At the r2SCAN level, monoclinic Y₂ZnTiO₆ [P2₁/c, #14] shows an electron occupation of the 4d subshell per yttrium atom of 1.2, a band center ε_4d − E_VBM of occupied Y states of -2.80 eV, an electron occupation of the 3d subshell per zinc atom of 9.9, a band center ε_3d − E_VBM of occupied Zn states of -4.21 eV, an electron occupation of the 3d subshell per titanium atom of 2.0 and a band center ε_3d − E_VBM of occupied Ti states of -3.09 eV.

According to r²SCAN+rVV10, cubic Cs₂LiCmI₆ [Fm-3m, #225] has an electron occupation of the 5p subshell per cesium atom of 6.0, a band center ε_5p − E_VBM of occupied Cs states of -7.49 eV, a Cm 6d electron count per atom (filled states) of 2.0, a Cm 5f electron count per atom (filled states) of 7.2, a mean energy of filled Cm 5f states referenced to the top of the valence band of -2.52 eV and an electron occupation of the 5p subshell per iodine atom of 5.5.

According to r2SCAN, CaAlAtO6 [P-31c] has an electron occupation of the 3p subshell per aluminum atom of 0.6, a band center ε_3p − E_VBM of occupied Al states of -3.25 eV, an electron occupation of the 6p subshell per astatine atom of 1.6, a band center ε_6p − E_VBM of occupied At states of -5.11 eV, an electron occupation of the 2p subshell per oxygen atom of 5.0 and a band center ε_2p − E_VBM of occupied O states of -1.79 eV.

According to r2SCAN, tetragonal PdPtAuZn [P4mm, #99] has an electron occupation of the 3d subshell per zinc atom of 10 and an E_F-referenced center of mass of the occupied Zn 3d partial DOS of -7.16 eV.

According to r²SCAN+rVV10, Ag2SiTe3 [P21/c] has an electron occupation of the 4d subshell per silver atom of 9.9, a band center ε_4d − E_VBM of occupied Ag states of -4.11 eV, an electron occupation of the 3p subshell per silicon atom of 2.5, an electron occupation of the 5s subshell per tellurium atom of 1.8, a band center ε_5s − E_VBM of occupied Te states of -11.22 eV and an electron occupation of the 5p subshell per tellurium atom of 4.4.

At the r2SCAN level, Y3Co2Au [P4/mmm] shows an electron occupation of the 4d subshell per yttrium atom of 2.3, an E_F-referenced center of mass of the occupied Y 4d partial DOS of -1.88 eV, an electron occupation of the 3d subshell per cobalt atom of 7.8, an E_F-referenced center of mass of the occupied Co 3d partial DOS of -1.80 eV, an electron occupation of the 5d subshell per gold atom of 9.6 and an E_F-referenced center of mass of the occupied Au 5d partial DOS of -5.06 eV.

At the r2SCAN level, tetragonal CrMn₆SnN₂ [P4/mmm, #123] shows an electron occupation of the 5p subshell per tin atom of 3.4, an E_F-referenced center of mass of the occupied Sn 5p partial DOS of -3.70 eV, an electron occupation of the 2p subshell per nitrogen atom of 4.4 and an E_F-referenced center of mass of the occupied N 2p partial DOS of -6.03 eV.

According to r2SCAN, trigonal Ca₆IrPt [P-31c, #163] has an electron occupation of the 5d subshell per iridium atom of 9.0, an E_F-referenced center of mass of the occupied Ir 5d partial DOS of -1.96 eV, an electron occupation of the 5d subshell per platinum atom of 9.6 and an E_F-referenced center of mass of the occupied Pt 5d partial DOS of -3.13 eV.